Simulation summary

With r2SCAN+rVV10, we obtain for hexagonal ordered MnSe0.5S0.5 (P-6m2, no. 187) a density of 5.07 g/cm3, a decomposition energy ΔEd (compound minus competing phases) of 13 meV/atom and a cohesive energy Ec of 4.18 eV/atom. With r2SCAN+U, we obtain for monoclinic KTiSi2O6 (C2/c, no. 15) a density of 3.38 g/cm3 and a decomposition energy ΔEd (compound minus competing phases) of -2 meV/atom. With r2SCAN+rVV10, we obtain for orthorhombic NiS3 (nickel sulfide) (Pnnm, no. 58) a density of 3.91 g/cm3, a cohesive energy Ec of 3.84 eV/atom and an electronic density of states at the Fermi level N(EF) of 0.255 per eV per atom. With DFT-r2SCAN, we obtain for CrCoAs (P-62m) a density of 7.74 g/cm3, a decomposition energy ΔEd (compound minus competing phases) of 47 meV/atom, a cohesive energy Ec of 3.92 eV/atom and an electronic density of states at the Fermi level N(EF) of 0.37 per eV per atom. With DFT-r2SCAN, we obtain for tetragonal K2CuPdF6 (potassium copper palladium fluoride) (I4/mmm, no. 139) a density of 4.21 g/cm3, a decomposition energy ΔEd (compound minus competing phases) of 7 meV/atom and a cohesive energy Ec of 3.74 eV/atom. Calculations on CsV2F6 (Imma) with r2SCAN+U yield a density of 4.00 g/cm3 and an electronic density of states at the Fermi level N(EF) of 0.181 per eV per atom. Calculations on tetragonal SrPtSi2As (I4mm, no. 107) with DFT-r2SCAN yield a density of 7.04 g/cm3, a cohesive energy Ec of 4.66 eV/atom and an electronic density of states at the Fermi level N(EF) of 0.20 per eV per atom. Calculations on defect chalcopyrite manganese gallium selenide with DFT-r2SCAN yield a density of 4.81 g/cm3, a decomposition energy ΔEd (compound minus competing phases) of -16 meV/atom and a cohesive energy Ec of 3.51 eV/atom. With DFT-r2SCAN, we obtain for RbNa(N3)2 (C2/c) a density of 2.24 g/cm3, a decomposition energy ΔEd (compound minus competing phases) of 24 meV/atom and a cohesive energy Ec of 3.95 eV/atom. With DFT-PBE, we obtain for hexagonal Li-Rh-Be compound Li2Rh2Be15 (P-6m2, no. 187) a density of 3.41 g/cm3, a decomposition energy ΔEd (compound minus competing phases) of -8 meV/atom, a cohesive energy Ec of 3.96 eV/atom and an electronic density of states at the Fermi level N(EF) of 0.22 per eV per atom. Calculations on monoclinic copper bismuth oxide (C2/c, no. 15) with DFT-r2SCAN yield a density of 8.38 g/cm3, a decomposition energy ΔEd (compound minus competing phases) of 40 meV/atom and a cohesive energy Ec of 3.95 eV/atom. As measured, Bi2CuO4 (P4/ncc) has a density of 8.56 g/cm³. Calculations on CuFe2O2F4 (P21/c) with DFT-r2SCAN yield a density of 4.72 g/cm3, a decomposition energy ΔEd (compound minus competing phases) of 23 meV/atom and a cohesive energy Ec of 4.50 eV/atom. With r2SCAN+rVV10, we obtain for tetragonal LiInSiTe4 (I-4, no. 82) a density of 4.72 g/cm3, a decomposition energy ΔEd (compound minus competing phases) of 21 meV/atom and a cohesive energy Ec of 3.18 eV/atom. With DFT-r2SCAN, we obtain for HfMnSi (P-62m) a density of 9.21 g/cm3, a cohesive energy Ec of 5.47 eV/atom and an electronic density of states at the Fermi level N(EF) of 0.346 per eV per atom. Calculations on LuCu6O8Cl (Fm-3m) with DFT-r2SCAN yield a density of 6.26 g/cm3, a decomposition energy ΔEd (compound minus competing phases) of -42 meV/atom, a cohesive energy Ec of 4.52 eV/atom and an electronic density of states at the Fermi level N(EF) of 0.12 per eV per atom. Calculations on hexagonal NdNiAs (neodymium nickel arsenide) (P63/mmc, no. 194) with DFT-PBE yield a density of 7.75 g/cm3, a decomposition energy ΔEd (compound minus competing phases) of -22 meV/atom and an electronic density of states at the Fermi level N(EF) of 0.48 per eV per atom.